## Sc₆YGaO₁₂ (R-3, no. 148)
r²SCAN results
frequency of the lowest Γ-point optical mode (negative values denote imaginary frequencies): 122.7 cm^-1

## Be₂CuAlTe₄ (I-42m, no. 121)
PET-OMat-S (machine-learned potential) results
frequency of the lowest Γ-point optical mode (negative values denote imaginary frequencies): 72.20 cm^-1